Relaxed structures from a DFT study of the aqueous cleavage of the Ge-O bond of Ge(OH)3-OSiH3 (a cluster model of SiGe's oxide) by H3PO4; 6 further explicit waters

They can include metastable forms and fragments. Learned potentials proposed many of the starting structures.

The reactants' complex (1 Ge, 21 H, 14 O, 1 P and 1 Si atoms, singlet), relaxed in B3LYP-D4 in a continuum of water:
38
pbc="F F F"
O 0.125 -1.412 -0.205
Ge -0.574 -0.881 1.338
O -1.837 0.346 1.127
O 0.647 -0.236 2.446
O -1.347 -2.28 2.084
Si -2.005 -3.704 1.552
O -0.923 2.782 -2.758
P -0.055 1.841 -1.867
O 1.405 2.251 -2.223
O -0.347 2.273 -0.373
O -0.354 0.389 -2.083
O 3.163 1.27 -0.688
O 2.846 -1.434 -0.299
O 2.931 -1.606 2.434
O 1.53 2.103 1.392
O -3.439 2.277 -2.634
O -3.037 -0.169 -1.495
H -0.047 -0.744 -0.931
H -1.476 1.128 0.656
H 1.476 -0.799 2.49
H -2.905 -3.46 0.399
H -0.933 -4.645 1.146
H -2.771 -4.274 2.683
H -1.937 2.609 -2.723
H 2.846 -2.524 2.733
H 0.419 2.248 0.301
H 2.771 1.587 0.157
H 2.151 1.81 -1.642
H 3.104 0.285 -0.63
H 3.191 -2.094 -0.919
H 3.036 -1.661 1.453
H 1.859 -1.519 -0.325
H 1.249 1.305 1.909
H 1.615 2.834 2.023
H -3.436 1.399 -2.167
H -3.894 2.889 -2.035
H -2.104 -0.109 -1.798
H -2.945 -0.079 -0.528

The products' complex (1 Ge, 21 H, 14 O, 1 P and 1 Si atoms, singlet), relaxed in B3LYP-D4 in a continuum of water:
38
pbc="F F F"
O -1.113 -2.709 -0.121
Ge 0.26 -1.588 -0.041
O 0.69 -1.426 1.652
O 1.615 -2.145 -1.029
O -2.461 1.73 1.626
Si -2.551 0.456 2.68
O -1.066 1.971 -1.922
P 0.005 1.446 -0.891
O 1.373 1.545 -1.529
O -0.131 2.137 0.447
O -0.412 -0.082 -0.722
O 3.297 1.128 0.119
O 4.067 -1.281 -0.191
O 1.988 -0.583 -3.133
O 1.653 1.089 2.127
O -3.414 1.337 -1.006
O -3.516 -1.429 -0.995
H -0.952 -3.451 -0.728
H 1.073 -0.54 1.88
H 1.697 -1.625 -1.888
H -3.86 0.566 3.365
H -2.479 -0.843 1.967
H -1.452 0.515 3.676
H -2.022 1.76 -1.627
H 1.344 -0.654 -3.854
H -1.568 1.918 1.211
H 2.785 1.141 0.996
H 2.574 1.304 -0.594
H 3.64 0.159 -0.006
H 3.214 -1.726 -0.423
H 1.761 0.256 -2.661
H 4.349 -1.675 0.649
H 0.937 1.593 1.649
H 1.773 1.501 2.996
H -3.452 0.349 -1.046
H -3.252 1.529 -0.057
H -3.71 -1.81 -1.865
H -2.684 -1.865 -0.709

An intermediate (1 Ge, 21 H, 14 O, 1 P and 1 Si atoms, singlet), relaxed in B3LYP-D4 in a continuum of water:
38
pbc="F F F"
O 0.017 0.76 1.738
Ge 1.411 0.558 0.614
O 2.064 2.005 -0.261
O 1.979 -1.06 0.046
O 2.645 0.639 1.984
Si 2.541 1.076 3.558
O 0.107 0.369 -0.86
P -0.393 1.179 -2.065
O 0.202 0.497 -3.356
O 0.212 2.639 -1.96
O -1.884 1.261 -2.172
O 2.156 -1.1 -2.712
O -2.925 -1.212 -2.823
O -2.606 0.934 0.501
O -1.131 -2.191 -1.01
O -2.498 -1.608 1.029
O -0.832 -1.501 2.988
H -0.831 0.882 1.261
H 2.716 2.484 0.274
H 2.734 -1.348 0.584
H 3.917 1.092 4.117
H 1.953 2.432 3.725
H 1.728 0.118 4.353
H -0.385 -0.686 2.645
H 1.001 -0.104 -3.159
H 1.02 2.634 -1.364
H 2.155 -1.116 -1.723
H 3.035 -0.779 -2.963
H -2.756 -1.382 -3.762
H -2.622 -0.284 -2.673
H -2.491 1.098 -0.466
H -3.346 1.487 0.792
H -0.521 -1.424 -0.968
H -1.755 -1.954 -1.744
H -2.649 -0.618 0.853
H -1.863 -1.648 1.835
H -0.161 -2.201 2.945
H -1.945 -1.928 0.199

An intermediate (1 Ge, 21 H, 14 O, 1 P and 1 Si atoms, singlet), relaxed in B3LYP-D4 in a continuum of water:
38
pbc="F F F"
O 0.381 -1.475 1.794
Ge -0.393 -1.379 0.173
O 0.381 -2.954 -0.392
O -2.117 -1.825 -0.064
O -1.149 0.364 0.904
Si -1.82 0.671 2.414
O 0.06 1.243 -3.035
P 0.647 1.085 -1.582
O 2.136 1.279 -1.668
O -0.096 1.998 -0.611
O 0.343 -0.415 -1.168
O 3.531 -0.096 -0.053
O 3.071 -2.583 -0.564
O 1.354 2.902 1.545
O 2.36 0.435 2.133
O -2.52 1.345 -3.218
O -3.74 0.106 -1.145
H 0.842 -2.323 1.902
H 0.102 -3.196 -1.289
H -2.196 -2.722 -0.428
H -2.755 1.806 2.248
H -2.534 -0.553 2.828
H -0.765 1.023 3.388
H -0.956 1.282 -3.088
H 0.819 2.67 0.75
H -0.785 1.161 0.315
H 2.994 0.456 -0.743
H 3.356 -1.086 -0.247
H 3.091 0.117 0.867
H 2.097 -2.77 -0.488
H 0.719 3.26 2.183
H 3.502 -3.178 0.069
H 1.962 1.333 1.992
H 1.605 -0.198 2.101
H -2.815 2.267 -3.173
H -2.969 0.889 -2.456
H -4.561 -0.326 -1.425
H -3.183 -0.616 -0.768

An intermediate (1 Ge, 21 H, 14 O, 1 P and 1 Si atoms, singlet), relaxed in B3LYP-D4 in a continuum of water:
38
pbc="F F F"
O 0.641 0.372 2.131
Ge 1.587 0.022 0.371
O 1.866 -1.653 0.922
O 2.641 1.364 0.886
O 2.425 -0.217 -1.276
Si 3.179 -1.568 -1.846
O -0.797 -1.462 -1.669
P -1.044 0.068 -1.411
O -2.428 0.38 -0.941
O 0.017 0.569 -0.389
O -0.778 0.76 -2.784
O -3.551 -0.325 1.442
O 1.626 1.559 -3.113
O -0.523 2.723 2.223
O -2.561 2.808 0.41
O -0.554 -2.903 0.484
O -1.353 -1.365 2.524
H -0.09 -0.286 2.315
H 1.075 -2.224 0.781
H 3.296 1.541 0.191
H 2.26 -2.729 -1.945
H 3.662 -1.233 -3.21
H 4.346 -1.946 -1.01
H -0.77 -2.056 -0.848
H 0.185 1.07 -2.974
H -1.243 2.781 1.542
H -3.162 -0.085 0.564
H -3.834 0.518 1.827
H 2.043 0.944 -2.452
H 2.011 1.322 -3.971
H 0.206 1.284 2.164
H 0.106 3.423 1.991
H -2.538 1.983 -0.128
H -2.466 3.529 -0.23
H -0.954 -2.468 1.283
H -0.811 -3.837 0.503
H -2.215 -0.958 2.224
H -1.502 -1.705 3.419

The products' complex (1 Ge, 21 H, 14 O, 1 P and 1 Si atoms, singlet), relaxed in B3LYP-D4 in a continuum of water:
38
pbc="F F F"
O 0.421 0.315 2.358
Ge 1.277 -0.191 0.903
O 1.674 -1.907 0.831
O 2.718 0.797 0.772
O 3.335 0.43 -1.845
Si 3.66 -1.09 -2.427
O -1.203 -1.681 -1.349
P -0.982 -0.135 -1.375
O -2.209 0.474 -0.604
O 0.295 0.233 -0.55
O -0.844 0.361 -2.769
O -3.727 -0.436 1.563
O 1.467 1.773 -3.164
O -0.685 2.842 2.312
O -2.069 2.922 0.014
O -0.842 -2.989 0.86
O -1.594 -1.377 2.872
H -0.323 -0.306 2.605
H 0.854 -2.46 0.834
H 3.064 0.746 -0.158
H 2.409 -1.87 -2.596
H 4.359 -1.017 -3.735
H 4.535 -1.742 -1.427
H -1.123 -2.178 -0.466
H 0.62 1.268 -3.08
H -1.52 2.953 0.847
H -3.24 -0.141 0.763
H -4.136 0.369 1.917
H 2.647 0.963 -2.347
H 1.644 1.823 -4.116
H -0.252 1.956 2.346
H 0.039 3.482 2.388
H -2.146 1.489 -0.387
H -1.571 3.426 -0.648
H -1.181 -2.526 1.671
H -1.149 -3.907 0.9
H -2.443 -1.002 2.509
H -1.779 -1.666 3.779
